| Compound | Symmetry | Theory | Result |
|---|---|---|---|
| trigonal MoFr3Cl6 | P-31c | r2SCAN+U+rVV10 | mean Bader basin volume (Fr) 44.1 Å³; mean Bader basin volume (Mo) 14.2 Å³; mean Bader basin volume (Cl) 34.2 Å³ |
| orthorhombic Au6HfSc5 | Immm | DFT (r2SCAN) | mean Bader basin volume (Sc) 11.1 Å³; mean Bader basin volume (Hf) 13.5 Å³; mean Bader basin volume (Au) 27.4 Å³ |
| LaIrIn2Te | P4/mmm | r2SCAN+rVV10 | mean Bader basin volume (La) 23.8 Å³; mean Bader basin volume (Ir) 25.8 Å³; mean Bader basin volume (In) 24.1 Å³; mean Bader basin volume (Te) 45.7 Å³ |
| monoclinic AcLa2Tl3Te6 | C2/m | r2SCAN+rVV10 | mean Bader basin volume (Tl) 33.1 Å³; mean Bader basin volume (La) 24.0 Å³; mean Bader basin volume (Ac) 27.6 Å³; mean Bader basin volume (Te) 47.1 Å³ |
| Mn2Al3 | P4132 | DFT (r2SCAN) | mean Bader basin volume (Mn) 15.5 Å³; mean Bader basin volume (Al) 13.0 Å³ |
| YHfGa6 | P4/mmm | DFT (r2SCAN) | mean Bader basin volume (Y) 14.8 Å³; mean Bader basin volume (Hf) 15.3 Å³; mean Bader basin volume (Ga) 18.9 Å³ |
| orthorhombic FeMn7Ca6Sr2O24 | Amm2 | r2SCAN+U | mean Bader basin volume (Sr) 14.6 Å³; mean Bader basin volume (Ca) 11.5 Å³; mean Bader basin volume (Mn) 6.3 Å³; mean Bader basin volume (Fe) 6.3 Å³; mean Bader basin volume (O) 11.5 Å³ |
| orthorhombic Ag2Ir4B3 | Amm2 | DFT (r2SCAN) | mean Bader basin volume (Ir) 15.6 Å³; mean Bader basin volume (Ag) 16.0 Å³; mean Bader basin volume (B) 6.1 Å³ |
| tetragonal SnCa | I4/mmm | DFT (r2SCAN) | mean Bader basin volume (Ca) 15.5 Å³; mean Bader basin volume (Sn) 40.4 Å³ |
| tetragonal Ba4Sb2F | I4/mmm | r2SCAN+rVV10 | mean Bader basin volume (Ba) 31.0 Å³; mean Bader basin volume (Sb) 58.3 Å³; mean Bader basin volume (F) 14.6 Å³ |
| tetragonal RhCrV | P4/nmm | DFT (r2SCAN) | mean Bader basin volume (V) 10.1 Å³; mean Bader basin volume (Cr) 12.9 Å³; mean Bader basin volume (Rh) 17.0 Å³ |
| Li6HgI8 | Fm-3m | r2SCAN+rVV10 | mean Bader basin volume (Li) 4.2 Å³; mean Bader basin volume (Hg) 22.4 Å³; mean Bader basin volume (I) 47.6 Å³ |
| orthorhombic NiScGe | Pnma | DFT (r2SCAN) | mean Bader basin volume (Sc) 10.8 Å³; mean Bader basin volume (Ni) 15.7 Å³; mean Bader basin volume (Ge) 19.7 Å³ |
| cubic Cd16Au7Na6 | Fm-3m | DFT (r2SCAN) | mean Bader basin volume (Na) 10.6 Å³; mean Bader basin volume (Au) 27.2 Å³; mean Bader basin volume (Cd) 23.8 Å³ |
| rhombohedral Ce7BBr12 | R-3 | r2SCAN+U | mean Bader basin volume (Ce) 23.5 Å³; mean Bader basin volume (B) 25.0 Å³; mean Bader basin volume (Br) 40.5 Å³ |
| orthorhombic Au2MgBa | Pnma | DFT (r2SCAN) | mean Bader basin volume (Ba) 27.5 Å³; mean Bader basin volume (Mg) 7.6 Å³; mean Bader basin volume (Au) 35.7 Å³ |